Simulation summary

According to PET-OMat-S (machine-learned potential), Fe13Co3 in P4/mmm, #123 has a formation energy of -0.03 eV atom⁻¹.
At the HSE level, Ca2La2InSnGe4 in P2/m, #10 (remark: doubtful: it includes the strain energy of another functional's geometry) shows a formation energy of -0.73 eV atom⁻¹.